Relaxed structures from a DFT study of these cases:
- bulk wurtzite AlN; stress-free
- bulk CsCl-type RuAl; stress-free
- a shorted capacitor of wurtzite AlN (0001) between RuAl(110) electrodes; 8 cation planes thick, CsCl-type RuAl strained to fit the film, abrupt single-domain model

They can include metastable forms, forms that only their symmetry keeps from distorting, and reference structures, such as a clean host or a free molecule. Many lattices were held, and may come from another functional. Learned potentials proposed many of the starting structures, and made any amorphous part.

A periodic stack of film and electrode (110 Al, 79 N and 30 Ru atoms), relaxed in r2SCAN+rVV10 with its third lattice vector free:
219
Lattice="0 5.3705 0 -15.5034 0 0 -7.5695 2.0437 30.3623" pbc="T T T"
Al -15.472 0.111 0.01
Al -14.003 2.733 0.003
Al -10.924 2.698 0.031
Al -9.361 5.326 -0.002
N -7.801 2.646 1.835
N -4.673 2.701 1.756
N -1.598 2.735 1.777
N -6.263 5.333 1.826
N -3.11 5.366 1.766
N -14.017 2.707 1.886
N -10.904 2.69 1.915
N -15.528 5.407 1.867
N -12.441 5.387 1.895
N -9.335 5.354 1.885
Al -4.683 0.886 2.339
Al -1.597 0.936 2.386
Al -15.564 3.61 2.441
Al -6.238 3.55 2.408
Al -3.14 3.598 2.4
Al -13.982 0.92 2.477
Al -10.887 0.895 2.472
Al -7.789 0.868 2.456
Al -12.454 3.597 2.472
Al -9.341 3.565 2.465
N -7.786 0.891 4.338
N -4.69 0.899 4.258
N -1.6 0.919 4.292
N -15.559 3.599 4.331
N -6.24 3.57 4.302
N -3.148 3.59 4.295
N -13.998 0.91 4.359
N -10.889 0.895 4.361
N -12.451 3.589 4.36
N -9.335 3.577 4.351
Al -14.007 2.703 4.937
Al -10.896 2.69 4.937
Al -7.785 2.682 4.928
Al -4.689 2.68 4.891
Al -1.603 2.699 4.912
Al -15.559 5.391 4.92
Al -12.447 5.38 4.944
Al -9.337 5.369 4.937
Al -6.227 5.366 4.895
Al -3.145 5.383 4.886
N -17.103 2.694 6.805
N -14.004 2.698 6.826
N -10.895 2.694 6.828
N -7.786 2.689 6.816
N -4.69 2.686 6.788
N -15.556 5.382 6.813
N -12.448 5.381 6.832
N -9.339 5.375 6.825
N -6.233 5.372 6.792
N -3.144 5.378 6.785
Al -17.105 0.905 7.403
Al -14.003 0.906 7.41
Al -10.891 0.901 7.413
Al -7.783 0.897 7.402
Al -4.689 0.901 7.395
Al -15.555 3.592 7.409
Al -12.449 3.588 7.415
Al -9.339 3.584 7.412
Al -6.234 3.585 7.397
Al -3.147 3.59 7.394
N -17.101 0.906 9.297
N -13.999 0.906 9.302
N -10.889 0.903 9.303
N -7.783 0.9 9.295
N -4.686 0.905 9.29
N -15.551 3.591 9.302
N -12.446 3.588 9.304
N -9.336 3.588 9.302
N -6.233 3.589 9.29
N -3.143 3.593 9.291
Al -17.1 2.695 9.896
Al -13.997 2.696 9.896
Al -10.89 2.695 9.89
Al -7.783 2.692 9.887
Al -4.687 2.693 9.894
Al -15.549 5.382 9.894
Al -12.445 5.381 9.889
Al -9.336 5.379 9.892
Al -6.233 5.377 9.891
Al -3.142 5.379 9.898
N -17.096 2.697 11.792
N -13.993 2.698 11.791
N -10.886 2.7 11.778
N -7.779 2.694 11.778
N -4.684 2.695 11.79
N -15.544 5.384 11.787
N -12.441 5.382 11.778
N -9.333 5.383 11.786
N -6.229 5.379 11.784
N -3.138 5.38 11.797
Al -17.089 0.907 12.39
Al -13.988 0.903 12.379
Al -10.893 0.91 12.367
Al -7.778 0.906 12.377
Al -4.687 0.908 12.393
Al -15.544 3.595 12.382
Al -12.434 3.594 12.375
Al -9.331 3.587 12.37
Al -6.236 3.592 12.385
Al -3.14 3.591 12.397
N -18.643 3.593 14.302
N -15.543 3.6 14.275
N -12.428 3.596 14.265
N -9.323 3.588 14.257
N -6.236 3.594 14.276
N -17.083 6.28 14.289
N -13.981 6.273 14.269
N -10.896 6.287 14.254
N -7.771 6.274 14.266
N -4.684 6.285 14.293
Al -13.982 2.699 14.837
Al -9.344 5.39 14.819
Al -17.082 2.699 14.887
Al -10.873 2.704 14.86
Al -7.779 2.688 14.874
Al -4.704 2.705 14.889
Al -18.636 5.392 14.879
Al -15.526 5.388 14.882
Al -12.43 5.38 14.874
Al -6.231 5.375 14.892
N -13.995 2.705 16.713
N -9.364 5.398 16.682
N -17.085 2.703 16.788
N -10.853 2.724 16.756
N -7.783 2.657 16.769
N -4.717 2.721 16.805
N -18.641 5.388 16.784
N -15.511 5.408 16.787
N -12.428 5.37 16.78
N -6.217 5.372 16.79
Al -18.655 3.592 17.349
Al -9.286 3.649 17.345
Al -15.515 3.599 17.404
Al -12.436 3.552 17.383
Al -7.825 6.207 17.357
Al -17.071 6.27 17.428
Al -13.946 6.316 17.382
Al -10.895 6.314 17.414
Al -4.679 6.306 17.404
Al -6.303 3.594 17.522
Ru -12.881 2.38 19.706
Ru -4.946 2.514 19.704
Ru -9.992 5.86 19.744
Ru -15.429 4.328 19.829
Ru -7.768 4.384 19.762
Ru -18.068 6.127 19.785
Al -15.5 1.674 19.938
Al -10.289 3.142 19.877
Al -12.717 5.094 19.851
Al -7.502 1.716 19.952
Al -17.956 3.468 19.999
Al -5.141 5.162 19.967
Al -11.454 1.5 21.728
Al -14.068 3.37 21.737
Al -6.324 3.388 21.84
Ru -11.485 4.21 21.829
Al -16.794 5.26 21.83
Al -19.309 1.648 21.915
Ru -16.734 2.533 21.923
Ru -8.915 2.45 21.894
Al -8.896 5.145 21.869
Ru -14.073 6.066 21.887
Ru -6.323 6.092 21.94
Ru -19.313 4.309 21.962
Ru -12.809 2.424 23.74
Ru -15.37 4.293 23.715
Ru -7.693 4.284 23.847
Al -12.745 5.107 23.848
Ru -10.206 5.989 23.822
Al -15.446 1.634 23.882
Al -10.264 3.315 23.878
Ru -17.979 6.079 23.937
Al -7.618 6.927 23.946
Ru -20.596 2.523 23.975
Al -18.016 3.416 23.98
Al -20.583 5.185 24.015
Al -14.14 3.45 25.732
Al -6.628 3.476 25.82
Al -16.424 5.121 25.756
Ru -14.027 6.185 25.842
Al -11.44 6.804 25.806
Ru -9.003 2.383 25.92
Ru -11.578 4.17 25.924
Al -9.033 5.067 25.928
Al -19.249 6.969 25.879
Ru -16.665 2.543 26.023
Ru -21.869 6.068 26.118
Ru -19.267 4.29 26.195
Ru -20.914 2.75 27.708
Ru -12.587 2.689 27.705
Ru -17.568 5.809 27.715
Ru -15.098 4.343 27.849
Al -12.897 5.473 27.847
Al -10.089 3.219 27.946
Al -7.985 6.64 27.9
Al -15.224 7.179 27.855
Al -18.277 2.884 27.988
Ru -7.828 4.157 28.012
Al -20.209 5.7 28
Ru -10.499 5.794 28.165
N -15.386 2.82 29.638
N -13.884 5.513 29.63
N -9.069 3.062 29.721
N -7.545 5.761 29.694
N -12.297 2.852 29.841
N -21.489 3.005 29.773
N -16.976 5.605 29.786
N -18.421 2.971 29.857
N -20.033 5.639 29.859
Al -12.225 4.661 30.197
Al -9.188 4.894 30.206
Al -10.677 7.357 30.199
Al -15.439 4.649 30.317
Al -13.83 7.337 30.299
Al -19.987 2.074 30.357
